## Nb4Ir5Ga (space group Pmmm), 193Ir Mössbauer spectrum
DFT-r2SCAN results
mean isomer shift against Ir metal: 0.80 mm/s

## orthorhombic Ir2NiGe (space group Fmmm), 193Ir Mössbauer spectroscopy
DFT-r2SCAN results
mean isomer shift against Ir metal: -0.50 mm/s

## MnIr3 (space group Pmmn), 193Ir Mössbauer spectrum
DFT-r2SCAN results
mean isomer shift against Ir metal: 0.34 mm/s

## tetragonal La2Ir3AgAs4 (space group P-4m2), 193Ir Mössbauer spectroscopy
DFT-r2SCAN results
mean isomer shift against Ir metal: -0.32 mm/s

## hexagonal ZrIrSn (space group P-62m), 193Ir Mössbauer spectroscopy
DFT-r2SCAN results
mean isomer shift against Ir metal: 0.62 mm/s

## hexagonal YbIr6Si4 (space group P-6m2), 193Ir Mössbauer spectroscopy
DFT-r2SCAN results
mean isomer shift against Ir metal: -0.50 mm/s

## tetragonal MoFe3Ir12 (space group P4/mmm), 193Ir Mössbauer spectroscopy
DFT-r2SCAN results
mean isomer shift against Ir metal: 0.42 mm/s

## Ba4Ir3TaO12 (space group R-3m), 193Ir Mössbauer spectrum
DFT-r2SCAN results
mean isomer shift against Ir metal: -1.26 mm/s

## tetragonal V2NiIr9 (space group P4/mmm), 193Ir Mössbauer spectroscopy
DFT-r2SCAN results
mean isomer shift against Ir metal: 0.62 mm/s

## tetragonal NbWIr6 (space group P4/mmm), 193Ir Mössbauer spectroscopy
DFT-r2SCAN results
mean isomer shift against Ir metal: 0.44 mm/s

## triclinic NiRh4Ir7 (space group P-1), 193Ir Mössbauer spectroscopy
DFT-r2SCAN results
mean isomer shift against Ir metal: 0.38 mm/s

## tetragonal MgIr8 (space group I4/mmm), 193Ir Mössbauer spectroscopy
DFT-r2SCAN results
mean isomer shift against Ir metal: 0.15 mm/s

## rhombohedral Y3Ir7B2 (space group R-3m), 193Ir Mössbauer spectroscopy
DFT-r2SCAN results
mean isomer shift against Ir metal: 0.59 mm/s

## orthorhombic Ti2TaIr3 (space group Pmma), 193Ir Mössbauer spectroscopy
DFT-r2SCAN results
mean isomer shift against Ir metal: 1.21 mm/s